First-principles data

| Formula | Space group | Method | Transparency bandwidth above the lowest plasmon energy [eV] | Width of the photon-energy range with indefinite permittivity [eV] | CIELAB chroma | Lightness L* | CIELAB a* | b* |
|---|---|---|---|---|---|---|---|---|
| NaSc2ZrO2N2 | R-3m | r²SCAN+rVV10 | 0.91 | 0.41 | 63 | 58 | 51 | 38 |